{"compound": "single Ti adatom on Ti(0001) with the in-plane lattice compressed by 3% in both directions", "method": "transition-state theory on RPBE", "remark": "not checked against measurements; the clean slab's structure differs between functionals; the prefactor is assumed, and may be tenfold off", "rate per path of hopping in the easiest direction (25 °C) [s⁻¹]": 4.4e+10, "rate per path of hopping in the easiest direction (100 °C) [s⁻¹]": 1.5e+11}
{"compound": "lone Co ad-atom on Al(110)", "method": "transition-state theory on PBEsol with r2SCAN+rVV10's prefactor", "remark": "the same calculation in r2SCAN+rVV10 missed its lab check on barriers; the adatom is metastable, as it's lower once it enters or rearranges the surface", "rate per path of hopping in the easiest direction (25 °C) [s⁻¹]": 1.6, "rate per path of hopping in the easiest direction (100 °C) [s⁻¹]": 550, "rate per path of hopping in the easiest direction (250 °C) [s⁻¹]": 420000, "rate per path of hopping in the easiest direction (400 °C) [s⁻¹]": 1.7e+07}
{"compound": "lone Au ad-atom on Rh(100)", "method": "transition-state theory on r2SCAN+rVV10", "remark": "this method missed its lab check on barriers; the program warned about an electronic state", "rate per path of hopping in the easiest direction (25 °C) [s⁻¹]": 78, "rate per path of hopping in the easiest direction (100 °C) [s⁻¹]": 9500, "rate per path of hopping in the easiest direction (250 °C) [s⁻¹]": 2.3e+06, "rate per path of hopping in the easiest direction (400 °C) [s⁻¹]": 4.7e+07}
{"compound": "Al/InAs(110) (single adatom, bare surface)", "method": "transition-state theory on HSE06//r2SCAN+rVV10 with r2SCAN+rVV10's prefactor", "remark": "the same calculation in r2SCAN+rVV10 missed its lab check on barriers; the adatom is metastable, as it's lower once it enters or rearranges the surface; the program warned about an electronic state", "rate per path of hopping in the easiest direction (25 °C) [s⁻¹]": 9.2e+06, "rate per path of hopping in the easiest direction (100 °C) [s⁻¹]": 1.3e+08, "rate per path of hopping in the easiest direction (250 °C) [s⁻¹]": 2.7e+09, "rate per path of hopping in the easiest direction (400 °C) [s⁻¹]": 1.5e+10}
{"compound": "individual Ru adatom on Ir(111) in the presence of 0.25 ML of coadsorbed C", "method": "transition-state theory on r2SCAN+rVV10", "remark": "not checked against measurements; the search for paths was incomplete; the added element's arrangement is assumed; the prefactor is assumed, and may be tenfold off", "rate per path of hopping in the easiest direction (25 °C) [s⁻¹]": 7.2e-12, "rate per path of hopping in the easiest direction (100 °C) [s⁻¹]": 5.8e-07, "rate per path of hopping in the easiest direction (250 °C) [s⁻¹]": 0.25, "rate per path of hopping in the easiest direction (400 °C) [s⁻¹]": 350}
{"compound": "single Co adatom on monolayer h-BN under 1.5% of biaxial tension", "method": "transition-state theory on r2SCAN+rVV10", "remark": "this method missed its lab check on barriers", "rate per path of hopping in the easiest direction (25 °C) [s⁻¹]": 1.3e+10, "rate per path of hopping in the easiest direction (100 °C) [s⁻¹]": 4e+10, "rate per path of hopping in the easiest direction (250 °C) [s⁻¹]": 1.4e+11}
{"compound": "lone Cu ad-atom on Re(0001)", "method": "transition-state theory on RPBE with r2SCAN+rVV10's prefactor", "remark": "the same calculation in r2SCAN+rVV10 missed its lab check on barriers", "rate per path of hopping in the easiest direction (25 °C) [s⁻¹]": 3.9e+09, "rate per path of hopping in the easiest direction (100 °C) [s⁻¹]": 1.4e+10, "rate per path of hopping in the easiest direction (250 °C) [s⁻¹]": 6.1e+10}
{"compound": "a single Ag adatom on Ru(0001) under 1.5% of biaxial compression", "method": "transition-state theory on RPBE with r2SCAN+rVV10's prefactor", "remark": "not checked against measurements; only a scale, as the barrier is under 3 kT", "rate per path of hopping in the easiest direction (25 °C) [s⁻¹]": 1.5e+11, "rate per path of hopping in the easiest direction (100 °C) [s⁻¹]": 2.3e+11, "rate per path of hopping in the easiest direction (250 °C) [s⁻¹]": 3.6e+11, "rate per path of hopping in the easiest direction (400 °C) [s⁻¹]": 4.6e+11}
{"compound": "single Mn adatom on clean NiSi(010) (Pnma setting with b as the shortest axis)", "method": "transition-state theory on RPBE with r2SCAN+rVV10's prefactor", "remark": "the same calculation in r2SCAN+rVV10 missed its lab check on barriers; the thin slab distorts; the surface is metastable, as it has a lower form", "rate per path of hopping in the easiest direction (25 °C) [s⁻¹]": 0.16, "rate per path of hopping in the easiest direction (100 °C) [s⁻¹]": 80, "rate per path of hopping in the easiest direction (250 °C) [s⁻¹]": 94000, "rate per path of hopping in the easiest direction (400 °C) [s⁻¹]": 4.7e+06}
{"compound": "lone Ag ad-atom on Au(111)", "method": "transition-state theory on r2SCAN+rVV10", "remark": "this method missed its lab check on barriers", "rate per path of hopping in the easiest direction (25 °C) [s⁻¹]": 5.3e+10}